Q: What does harmonic transition-state theory on r2SCAN+rVV10//rev-vdW-DF2 give for the reaction C2H5* → C2H4* + H* on Rh(100) (remark: the same calculation in rev-vdW-DF2 missed its lab check on barriers)?
A: The log10 of the forward rate coefficient in s⁻¹ at 200 °C is 11.3, the log10 of the forward rate coefficient in s⁻¹ at 300 °C is 11.6, the log10 of the forward rate coefficient in s⁻¹ at 400 °C is 11.8 and the log₁₀(k_−1/s⁻¹), reverse step, per site with θ = 1 for each reacting adsorbate, T = 300 °C is 6.6.

Task: estimate the harmonic transition-state theory on r2SCAN+rVV10//rev-vdW-DF2 result for the reaction O2* → 2 O* on Ru(10-15) precovered with 0.6 cymene per nm² (1.69 nm² cell, cymene: p-cymene) (remark: the same calculation in rev-vdW-DF2 missed its lab check on clean surfaces' barriers; an adsorbed state may be short-lived; it may split as it lands; the search may have missed a lower arrangement of the layer).
Answer: log10 of the forward rate coefficient in s⁻¹ at 200 °C 10.4, log10 of the forward rate coefficient in s⁻¹ at 300 °C 10.9 and log10 of the forward rate coefficient in s⁻¹ at 400 °C 11.2